| Crystal | Case | Theory | Remark | Ge–Cl separation at the saddle point for the bond that forms [Å] | Mo–H separation at the saddle point for the bond that forms [Å] | Ge–H separation at the saddle point for the bond that breaks [Å] | Minimum possible magnitude of the transition state's imaginary frequency [cm-1] |
|---|---|---|---|---|---|---|---|
| dimerized (100) face of Si0.5Ge0.5 (2×1 reconstruction, every dimer atom singly H-terminated) | reaction Ge-H* + MoCl5 → Ge-Cl* + MoHCl4, cell footprint 1.22 nm² | r2SCAN+rVV10 | one random arrangement of the alloy | 2.70 | 1.81 | 1.70 | 45 |